Calculated properties

cyclo[C(CH(CH3)2)CH2CH2CH(CH3)CHCH] adsorbed on Ru(10-11) by r2SCAN+rVV10//rev-vdW-DF2 (remark: the same calculation in rev-vdW-DF2 missed its lab check) => formation energy (against CH4(g) and H2(g)) 6.24 eV
Al-terminated D022 Al3Nb(001) with a flat, clean surface, (1×1) surface cell by r2SCAN + Boltzmann transport (remark: this method missed its lab check on pure metals) => diffuseness 1 - p of electron scattering (share of drift momentum lost, 0 if specular) 0.018, added resistivity times thickness per surface of a thick film 2.19 μΩ cm nm, diffuseness 1 - p of electron scattering (share of drift momentum lost, 0 if specular) (before relaxation) 0.020, added resistivity times thickness per surface of a thick film (if it were fully diffuse) 123.21 μΩ cm nm
amorphous In-Ga-Zn-O (In:Ga:Zn = 2:1:1), In atom (bonded to 5 O at 2.08 to 2.28 Å), pristine, quenched model 1 by r2SCAN with semicore states (remark: such values missed their lab check, which had only other elements; a learned potential made the glass; the sign means little, as η is near 1) => quadrupole coupling C_Q of ¹¹⁵In 157 MHz
vacant O site in low-density amorphous InGaZnO4 (mass density 4.75 g/cm³), structure 5, 168 atoms per cell, EF = EC, μ = ½E(O2) by HISS (remark: a learned potential made the glass; not checked against measurements) => formation energy at the most stable site (charge +2) 4.04 eV, formation energy at the most stable site (charge 0) 2.88 eV